crystal; symmetry; case; functional; remark; result
monoclinic Ta4WC2N3; Cm; neutral vacancy on the Ta sublattice (next to 4 C and 2 N), supercell size: 30 atoms; r2SCAN+SOC; -; density of states N(E) averaged over approximately EF ± 0.4 eV 0.315 states/eV per atom
Hf3ZrS7Te; P3m1; Ta substituting for Zr, 1 in 4; HSE06+D3(BJ); -; density of states N(E) averaged over approximately EF ± 0.4 eV 0.173 states/eV per atom
Ca3GaN; Pm-3m; P substituting for N, 1 in 7; EV93; doubtful: the average over energy may be far from the value at the Fermi level itself, and can even change the other way; density of states N(E) averaged over approximately EF ± 0.4 eV 0.668 states/eV per atom
cubic TaNb3Co12; Im-3m; -; MS1; -; density of states N(E) averaged over approximately EF ± 0.4 eV 0.634 states/eV per atom
monoclinic SnGe11; Cm; substitutional Bi impurity at the Sn site, on 1 of 4 sublattice sites; HSE06; -; density of states N(E) averaged over approximately EF ± 0.4 eV 0.133 states/eV per atom
monoclinic Ba2SrCa; Cm; substitutional Zr impurity at the Ca site, on 1 of 9 sublattice sites; r2SCAN; doubtful: a missing or small moment may come from starting with too little spin, or none; density of states N(E) averaged over approximately EF ± 0.4 eV 1.434 states/eV per atom
monoclinic Ge5Si2C; Pm; substitutional As impurity at the Ge site (site 3 of 5), on 1 of 20 sublattice sites; r2SCAN; doubtful: a missing or small moment may come from starting with too little spin, or none; density of states N(E) averaged over approximately EF ± 0.4 eV 0.149 states/eV per atom
orthorhombic La2ScPt4Al3; C222; substitutional Sn impurity at the Al site (4-fold site), on 1 of 9 sublattice sites; r2SCAN; -; density of states N(E) averaged over approximately EF ± 0.4 eV 0.669 states/eV per atom
tetragonal TiMoCu; P4/nmm; -; HSE06; -; density of states N(E) averaged over approximately EF ± 0.4 eV 0.398 states/eV per atom
orthorhombic Sr5MgZn2; Fmmm; -; PBEsol; -; density of states N(E) averaged over approximately EF ± 0.4 eV 1.128 states/eV per atom
rhombohedral Y8SiTe3Se3; R-3m; substitutional S impurity at the Se site, on 1 of 6 sublattice sites; HISS; -; density of states N(E) averaged over approximately EF ± 0.4 eV 0.350 states/eV per atom
rhombohedral HfZr4Ti2N7; R3m; -; optB88-vdW; -; density of states N(E) averaged over approximately EF ± 0.4 eV 0.358 states/eV per atom
monoclinic LaZrTaN3; P21/m; substitutional P impurity at the N site (4-fold site), on 1 of 12 sublattice sites; r2SCAN+SOC; -; density of states N(E) averaged over approximately EF ± 0.4 eV 0.302 states/eV per atom
triclinic La6As2P3S; P-1; substitutional Se impurity at the P site (site 2 of 2), on 1 of 9 sublattice sites; LDA; -; density of states N(E) averaged over approximately EF ± 0.4 eV 0.236 states/eV per atom
triclinic Sc4Cr2MnReC2Si4; P1; -; PBEsol; -; "density of states N(E) averaged over approximately EF ± 0.4 eV 0.569 states/eV per atom; spin polarization near the Fermi level 3.70 %; largest local spin magnetic moment μ_spin 0.606 μB; enthalpy of mixing ΔH_mix from the Cm end members Sc2CrMnCSi2 and Sc2CrReCSi2 0.978 meV atom⁻¹"
tetragonal HfZr12Al3; P4/mmm; neutral vacancy on the Zr sublattice (site 2 of 5), supercell size: 32 atoms; r2SCAN; -; density of states N(E) averaged over approximately EF ± 0.4 eV 1.003 states/eV per atom
Ti2MnFePt2Ga2; P-4m2; Ag substituting for Pt (site 2 of 2), 1 in 8; PBEsol; -; "density of states N(E) averaged over approximately EF ± 0.4 eV 0.483 states/eV per atom; spin polarization near the Fermi level 8.62 %; net spin magnetization integrated over the cell 3.831 μB; largest local spin magnetic moment μ_spin 1.347 μB"
tetragonal Sc2Ag3; I4/mmm; neutral antisite Sc on the Ag sublattice (next to 6 Ag and 8 Sc), supercell size: 25 atoms; OFR2; -; density of states N(E) averaged over approximately EF ± 0.4 eV 0.792 states/eV per atom
Heusler ZrAu2In; Fm-3m; neutral Au-on-Zr antisite, 32-atom cell; r2SCAN; -; density of states N(E) averaged over approximately EF ± 0.4 eV 0.357 states/eV per atom
tetragonal W2Ir9Pd; P4/mmm; neutral antisite Ir on the W sublattice, supercell size: 48 atoms; HSE06; -; density of states N(E) averaged over approximately EF ± 0.4 eV 0.493 states/eV per atom
tetragonal CaMgLa2; P4mm; neutral antisite La on the Ca sublattice, supercell size: 32 atoms; r2SCAN; -; density of states N(E) averaged over approximately EF ± 0.4 eV 1.158 states/eV per atom
rhombohedral Hf3Nb3Si2; R-3; -; r2SCAN; -; density of states N(E) averaged over approximately EF ± 0.4 eV 0.930 states/eV per atom
L12 Pt3Ag; Pm-3m; Li substituting for Pt, 8.33% Li; r2SCAN; -; density of states N(E) averaged over approximately EF ± 0.4 eV 0.786 states/eV per atom
trigonal CrMoCN; P-3m1; -; PBEsol; -; density of states N(E) averaged over approximately EF ± 0.4 eV 0.391 states/eV per atom